Computed values

tetragonal ZrNbCN [P4/mmm, no. 123]
functional: PET-OMAD-S (machine-learned potential)
bulk modulus K: 258 GPa